Relaxed structures from a DFT study of the recoil ejection of Cl from the surface of initially bare Ge(100), with buckled dimers (p(2×2)), then modified (added Cl: 1.6 per nm²)

They can include metastable forms, forms that only their symmetry keeps from distorting, and reference structures, such as a clean host or a free molecule. Many lattices were held, and may come from another functional. Learned potentials proposed many of the starting structures, and made any amorphous part.

A slab (2 Cl, 56 Ge and 16 H atoms), relaxed in r2SCAN with the first 32 atoms held:
74
Lattice="11.3135 0 0 0 11.3135 0 0 0 25.2" pbc="T T F"
H 3.683 0.842 2.007
H 9.322 0.855 2
H 4.815 1.974 2.007
H 10.459 1.992 2
H 0.855 3.665 2
H 6.498 3.683 2.007
H 1.992 4.802 2
H 7.63 4.815 2.007
H 3.665 6.511 2
H 9.34 6.498 2.007
H 4.802 7.649 2
H 10.472 7.63 2.007
H 0.842 9.34 2.007
H 6.511 9.322 2
H 1.974 10.472 2.007
H 7.649 10.459 2
Ge 2.828 0 2.938
Ge 8.485 0 2.938
Ge 0 2.828 2.938
Ge 5.657 2.828 2.938
Ge 2.828 5.657 2.938
Ge 8.485 5.657 2.938
Ge 0 8.485 2.938
Ge 5.657 8.485 2.938
Ge 1.414 1.414 4.353
Ge 7.071 1.414 4.353
Ge 4.243 4.243 4.353
Ge 9.899 4.243 4.353
Ge 1.414 7.071 4.353
Ge 7.071 7.071 4.353
Ge 4.243 9.899 4.353
Ge 9.899 9.899 4.353
Ge 11.3 0.012 5.758
Ge 8.523 2.789 5.757
Ge 2.792 2.864 5.76
Ge 0.006 5.651 5.769
Ge 5.645 5.67 5.758
Ge 2.868 8.448 5.757
Ge 8.442 8.528 5.767
Ge 5.674 11.296 5.763
Ge 4.23 1.427 7.082
Ge 7.085 4.226 7.081
Ge 9.874 7.096 7.103
Ge 1.431 9.885 7.08
Ge 9.907 1.389 7.257
Ge 1.401 4.256 7.26
Ge 4.268 7.063 7.257
Ge 7.055 9.915 7.281
Ge 5.688 2.802 8.461
Ge 8.482 5.644 8.492
Ge 0.012 8.488 8.492
Ge 2.855 11.282 8.461
Ge 8.49 0.007 8.744
Ge 11.288 2.842 8.708
Ge 2.815 5.682 8.708
Ge 5.65 8.481 8.744
Ge 1.467 1.352 10.006
Ge 4.305 4.19 10.006
Ge 7.096 1.577 10.066
Ge 9.747 4.206 10.098
Ge 7.233 7.113 10.093
Ge 1.45 7.223 10.098
Ge 9.857 9.738 10.093
Ge 4.08 9.875 10.066
Ge 6.44 4.959 10.907
Ge 10.621 6.35 10.873
Ge 0.699 10.53 10.907
Ge 5.21 0.447 11.186
Ge 3.419 2.238 11.226
Ge 8.08 3.212 11.734
Ge 8.928 8.043 11.719
Ge 2.445 8.89 11.733
Cl 2.866 2.791 13.268
Cl 5.687 11.283 13.268
